{"formula": "gas-phase silyl group transfer between Ti(CH₃)Cl₃ and SiH₄ producing Ti(SiH₃)(CH₃)Cl₂ and HCl", "xc": "CCSD(T)//ωB97X-D3(BJ)", "remark": "not checked against measurements; its basis overbinds saddles with such heavy atoms, so the barrier is probably too low", "ΔH‡ (298 K, singlet path, vs. separated reactants) [kJ/mol]": 191.8}